Calculated properties

formula	symmetry	system	method	calculated minimum direct energy gap [eV]
C6Br4O6Ru2	C2/m	-	HSE06+D3	3.591
tetragonal Ta₄Ir₅As₅ (tantalum iridium arsenide)	I-4	-	GGA-PBEsol	0.722
trigonal CdZn₅SSe₅	P3m1	uniaxially strained by -0.8% along [11-20]	HSE06 hybrid DFT	2.288
orthorhombic YBiO₂Se	Cmcm	+2.4% (100) biaxial strain, out-of-plane dimension fixed	M06-SX	2.822